Within rev-vdW-DF2, SiFI3 adsorbate on the silicon-terminated (112) face of tetragonal-phase MoSi2 (remark: this method missed its lab check on binding energies; an adsorbate has partly split) is found to have a Gibbs adsorption energy within the harmonic approximation at 200 °C and 10 Pa of -0.61 eV, a Gibbs adsorption energy within the harmonic approximation at 300 °C and 10 Pa of -0.36 eV and a Gibbs adsorption energy within the harmonic approximation at 400 °C and 10 Pa of -0.12 eV.